First-principles data

We ran HISS on Si on Hf's site near the interface of HfO2 on Si(001) (interface 2 (bottom Si(001) face against a-HfO<sub>2</sub>), d = 6.2 Å into the HfO<sub>2</sub>, site bonded to 6 O atoms) (remark: one site in one model; shallow levels aren't counted; includes a wider rearrangement of the stack) and found that its stable charge across the gap of Si is 0.00 e.
When an O vacancy near the Si(001)/nitrided SiO<sub>2</sub> interface (at a depth of 1.1 Å in amorphous SiO<sub>2</sub> from interface 1, 2-fold coordinated by Si) is calculated with HISS (remark: one site in one model; shallow levels aren't counted), the stable charge across the gap of Si is 0.00 e.
We ran TASK on near-interface Cu interstitial in Si<sub>4</sub>O<sub>5</sub>N<sub>2</sub>/Si(001) (0.0 Å into the Si from interface 2, bonded to 1 H + 1 N + 1 O + 2 Si at charge +1) (remark: one site in one model; shallow levels aren't counted) and found that its stable charge across the gap of Si is 1 e.
When C on Si's site near the interface of Si3N4 on Si(001) (3.8 Å into the Si from interface 1) is calculated with HISS (remark: one site in one model; shallow levels aren't counted), the stable charge across the gap of Si is 0.00 e.
When a regular Si atom (as a self-trapping site) near the interface of HfO2/SiO2 on Si(110) (in amorphous SiO<sub>2</sub>, 2.4 Å from interface 1 (SiO<sub>2</sub> on the top Si(110) surface), site bonded to 4 O) is calculated with DFT-HSE06 (remark: one site in one model; shallow levels aren't counted), the stable charge across the gap of Si is 0.00 e.
When the Si dangling bond backed by Si_2O, with added SH, in the interface region of Al<sub>2</sub>O<sub>3</sub> on a Si(001) substrate (at a depth of 0.6 Å in Si, measured from interface 2 between its lower (001) face and Al<sub>2</sub>O<sub>3</sub>) is calculated with HISS (remark: one site in one model; shallow levels aren't counted; a lower structure may be missing; the passivant also bonds to other atoms), the stable charge across the gap of Si is 0.00 e.
We ran DFT-HSE06 on a Si dangling bond (backed by three Si) with N in place of the Si near the interface of Si2N2O on Si(001) (1.0 Å into the Si from interface 2) (remark: one site in one model; shallow levels aren't counted) and found that its stable charge across the gap of Si is 0.00 e.
We ran TASK on a vacant O site near the interface of the Al<sub>2</sub>O<sub>3</sub>/SiO<sub>2</sub> stack on the (001) face of Si (lower Si(001)/a-SiO<sub>2</sub> interface (interface 4), 0.9 Å into the a-SiO<sub>2</sub>, site bonded to 2 Si) (remark: one site in one model; shallow levels aren't counted) and found that its stable charge across the gap of Si is 0.00 e.